DFT results

GaS in Pnnm, neutral Ga vacancy, 64-atom cell, S-rich by DFT (LDA) (remark: doubtful: it includes the strain energy of another functional's geometry) → defect formation enthalpy ΔHf 1.9 eV
Sc2Co6B in Fm-3m, neutral Co-on-B antisite (Co_B), 36-site supercell, all Δμ = 0 relative to the elemental phases by DFT (PBEsol) (remark: doubtful: the cells may be in different spin or electronic states, so their differences needn't come from the stated change) → defect formation enthalpy ΔHf 3.1 eV
Ti3GaC in Pm-3m, neutral C vacancy (V_C), 40-site supercell, all Δμ = 0 relative to the elemental phases by r²SCAN+SOC → defect formation enthalpy ΔHf 2.5 eV
Pb3Sn2HgTe6 in Pm, neutral interstitial H (H_i), 24-site supercell, all Δμ = 0 relative to the elemental phases by MS-PBEl (remark: doubtful: it includes the strain energy of another functional's geometry) → defect formation enthalpy ΔHf 1.3 eV
SrMgPdSi2 in I-4m2, neutral Pd-on-Si antisite (Pd_Si), 25-site supercell, all Δμ = 0 relative to the elemental phases by WC (remark: doubtful: it includes the strain energy of another functional's geometry) → defect formation enthalpy ΔHf 0.2 eV
Hf3Co8Cu in R3m, neutral Co vacancy (V_Co) (site 2 of 4), 36-site supercell, all Δμ = 0 relative to the elemental phases by MACE-MPA-0 (machine-learned potential) → defect formation enthalpy ΔHf 1.9 eV
SrCaGa4O8 in Imm2, neutral Sr-on-Ga antisite (Sr_Ga), 28-site supercell, all Δμ = 0 relative to the elemental phases by SevenNet-l3i5 (machine-learned potential) → defect formation enthalpy ΔHf 1.0 eV
In3Ga2P4As in Cm, neutral P vacancy (V_P) (site 2 of 4), 30-site supercell, all Δμ = 0 relative to the elemental phases by SCAN+rVV10 (remark: doubtful: it includes the strain energy of another functional's geometry) → defect formation enthalpy ΔHf 3.0 eV
Zr7C2N5 in C2/m, neutral interstitial H (H_i), 42-site supercell, all Δμ = 0 relative to the elemental phases by hybrid DFT (HSE06) (remark: doubtful: it includes the strain energy of another functional's geometry) → defect formation enthalpy ΔHf 1.2 eV
Rh4Cu5 in I4/mmm, neutral Cu vacancy (next to 4 Cu and 8 Rh), 27-atom cell, Rh-rich by MS1 (remark: doubtful: it includes the strain energy of another functional's geometry) → defect formation enthalpy ΔHf 1.7 eV
NbWIrO9 in P3, neutral H interstitial, 36-atom cell, from the pure elements by hybrid DFT (HSE06) (remark: doubtful: it includes the strain energy of another functional's geometry) → defect formation enthalpy ΔHf -2.3 eV
HfSnPtSe6 in Cm, neutral Se vacancy (V_Se) (next to 1 Hf and 2 Sn), 27-site supercell, all Δμ = 0 relative to the elemental phases by PET-OMat-S+D3(BJ) (machine-learned potential) → defect formation enthalpy ΔHf 1.8 eV
InGa3P2As2 in Pmm2, neutral H interstitial, 32-atom cell, from the pure elements by PET-OMat-S (machine-learned potential) → defect formation enthalpy ΔHf 1.0 eV
Mg4Zn4S7Se in Pm, neutral Zn vacancy (site 4 of 4), 32-atom cell, from the pure elements by DFT (r2SCAN) → defect formation enthalpy ΔHf 4.4 eV
FeB2O4 in C2/c, neutral O vacancy (V_O) (4-fold site), 28-site supercell, all Δμ = 0 relative to the elemental phases by DFT (PBEsol) (remark: not the ground state) → defect formation enthalpy ΔHf 5.4 eV
AgSbTe2 in P-3m1, neutral Te vacancy (next to 3 Ag and 3 Sb), 36-atom cell, from the pure elements by DFT (PBEsol) → defect formation enthalpy ΔHf 0.3 eV
Mo4SSe3Te4 in P1, neutral Te vacancy (site 4 of 4), 24-atom cell, from the pure elements by SCAN (remark: doubtful: it includes the strain energy of another functional's geometry) → defect formation enthalpy ΔHf 2.2 eV
Y8GaGe3Te4 in R-3m, neutral Te-on-Y antisite (Te_Y) (next to 3 Ge and 3 Te), 32-site supercell, all Δμ = 0 relative to the elemental phases by DFT (PBEsol) → defect formation enthalpy ΔHf 2.5 eV
SnTiF6 in C2/c, neutral Sn-on-Ti antisite (Sn_Ti), 48-site supercell, all Δμ = 0 relative to the elemental phases by DFT (r2SCAN) → defect formation enthalpy ΔHf 4.8 eV
La2Ir4GeSi3 in P-4m2, neutral Si vacancy (V_Si) (5-fold site), 30-site supercell, all Δμ = 0 relative to the elemental phases by MACE-MPA-0 (machine-learned potential) → defect formation enthalpy ΔHf 3.6 eV
Ti10Ge3Si3 in Amm2, neutral Si vacancy (site 2 of 2), 32-atom cell, from the pure elements by DFT (PBEsol) → defect formation enthalpy ΔHf 4.3 eV
Ta4NbVN6 in P-6, neutral Ta vacancy (Vac_Ta) (site 2 of 3), 36-site supercell, all Δμ = 0 relative to the elemental phases by DFT (r2SCAN) → defect formation enthalpy ΔHf 5.1 eV
Ti6CN in P-31c, neutral N vacancy, 48-atom cell, from the pure elements by DFT (r2SCAN) → defect formation enthalpy ΔHf 4.5 eV
Y2InAlN4 in Pm, neutral N vacancy (V_N) (site 4 of 4), 32-site supercell, all Δμ = 0 relative to the elemental phases by MACE-MPA-0 (machine-learned potential) → defect formation enthalpy ΔHf 2.3 eV